Ra3Fe3TaSi2O14 (P321, trigonal) by r2SCAN+U → sizes of spin moments (with spin-orbit coupling, Fe) 3.80 μB, net spin moment (with spin-orbit coupling) 5.00 μB per formula unit
Li6B4O9 (P21/c, monoclinic) by DFT-r2SCAN → mean Bader charge (Li) 0.90 e, mean Bader charge (B) 2.41 e, mean Bader charge (O) -1.67 e
NbFeSi (Cmcm) by DFT-r2SCAN → field gradient Vzz (Si) -1.71 ×10²¹ V/m², field gradient's asymmetry (Si) 0.63
SrMg6Ga4 (P-6m2, hexagonal) by DFT-r2SCAN → field gradient Vzz (Sr) -1.14 ×10²¹ V/m², field gradient's asymmetry (Sr) 0.00, quadrupole coupling size (Sr) 8.43 MHz, highest NQR line (Sr) 1.40 MHz
ZnAl3 (R-3m, rhombohedral) by DFT-r2SCAN → shear modulus 38.8 GPa, Young's modulus 102 GPa, Poisson ratio 0.31, density 3.89 g/cm³, hydrostatic bulk modulus 91.8 GPa, universal anisotropy index 0.07
RbLiLa2S4 (Cmcm, orthorhombic) by r2SCAN+rVV10 → hole mass (along c) 0.85 m_e, hole mass (along a) 3.0 m_e, hole mass (along b) 5.2 m_e
YScPd2Sb2 (Pm, monoclinic) by DFT-r2SCAN → electrons per atom (filled shells, Sb 5s) 1.5, band centre from the valence band top (filled shells, Sb 5s) -10.17 eV, electrons per atom (filled shells, Sb 5p) 3.8, band centre from the valence band top (filled shells, Sb 5p) -3.34 eV
Ni5Pt6Sn (Immm, orthorhombic) by DFT-r2SCAN → nearest neighbours (Ni–Pt) 2.58 Å, nearest neighbours (Pt–Sn) 2.72 Å
YIrSb (P-62m, hexagonal) by DFT-r2SCAN → elastic constant (C11) 214 GPa, elastic constant (C12) 99.8 GPa, elastic constant (C13) 95.4 GPa, elastic constant (C33) 173 GPa, elastic constant (C44) 67.7 GPa
ScPd3Al2 (P4/mmm, tetragonal) by DFT-r2SCAN → mean Bader charge (Sc) 1.55 e, mean Bader charge (Pd) -1.73 e, mean Bader charge (Al) 1.81 e
vanadium dihydride (VH2) (I4/mmm, tetragonal) by DFT-r2SCAN → mean spins with what they induce (V) 1.86 μB
CaCu2Sb2 (I4/mmm, tetragonal) by DFT-r2SCAN → states at the Fermi level 0.42 per eV per atom
Tl2InNpI6 (R3, rhombohedral) by r2SCAN+U → site moments (Np) 3.87 μB
SrAgAlF6 (P-31c) by DFT-r2SCAN → volume 15 Å³ per atom
Sc12In3Sn (P4/mmm, tetragonal) by DFT-r2SCAN → magnetic moment 0.5 μB per atom
RbCu4F8 (C2/m, monoclinic) by r2SCAN+U → magnetisation 0.15 T, spin polarisation at Fermi level -100 %
Cs2PtCl3F (Amm2, orthorhombic) by r2SCAN+rVV10 → mean Bader basin volume (Cs) 35.7 Å³, mean Bader basin volume (Pt) 25.0 Å³, mean Bader basin volume (Cl) 30.7 Å³, mean Bader basin volume (F) 15.3 Å³
C20H18O2 (P-1, triclinic) by r2SCAN+rVV10 shifted to the HSE06 gap → refractive index at long wavelengths 1.77, electronic permittivity 3.14, refractive index at 589 nm 1.81, birefringence at long wavelengths 0.212, birefringence at 589 nm 0.236, Abbe number 28
Sr5Mo2P7 (P-1, triclinic) by r2SCAN+rVV10 shifted to the HSE06 gap → calculated onset above band gap 0.08 eV, onset of direct absorption at 10 per μm 1.44 eV, direct absorption at 589 nm 36 per μm, efficiency of an ideal solar cell 0.5 μm thick by direct absorption 28.9 %
C15H12O4 (P21, monoclinic) by r2SCAN+rVV10 → electrons per atom (filled shells, C 2p) 2.7, band centre from the valence band top (filled shells, C 2p) -4.68 eV, electrons per atom (filled shells, H 1s) 0.7, band centre from the valence band top (filled shells, H 1s) -5.31 eV, electrons per atom (filled shells, O 2p) 4.6, band centre from the valence band top (filled shells, O 2p) -3.61 eV
W3Co3N (Fd-3m, cubic) by r2SCAN + SOC → orbital moments (spins along a, W) -0.025 μB
AgCuFeO4 (C2/m, monoclinic) by r2SCAN+U → mean Bader charge (Ag) 0.84 e, mean Bader charge (Cu) 1.24 e, mean Bader charge (Fe) 1.93 e, mean Bader charge (O) -1.00 e
SrGaF6 (R-3m, rhombohedral) by DFT-r2SCAN → permittivity at 633 nm (ε1) 0.75, permittivity at 633 nm (ε2) 0.22
MgRhB (P6222) by DFT-r2SCAN → formation energy -0.5 eV per atom